Calculated properties

Cs2RbH3 (#164) was studied in HSE, where its computed E_gap equals 3.4 eV.

AlReO4 (#12) was studied in HSE, where its computed E_gap equals 0.4 eV.

In the lab, Sb2Te3 (R-3m) shows a band gap of 0.3 eV (rhombohedral). Within HSE06+D3, Sb2Te3 (#166) is found to have a computed E_gap of 0.2 eV.

La2MgGeO6 (#148) was studied in HSE, where its computed E_gap equals 6.1 eV.

Within HSE, ZnGa2SnP4 (#31) is found to have a computed E_gap of 1.8 eV.

Li3Be3As2P (#63) was studied in r²SCAN, where its computed E_gap equals 1.7 eV.

CuZnAuSiTe4 (#82) was studied in HSE, where its computed E_gap equals 1.1 eV.

K4Tl8La4SeS11 (#6) was studied in DD-RSH-CAM with spin-orbit coupling, where its computed E_gap equals 2.3 eV.